formula & symmetry & theory & computed bandgap [eV] \\
\hline
S$_2$SeTeZn$_4$ & Cm, No. 8 & HISS & 2.14 \\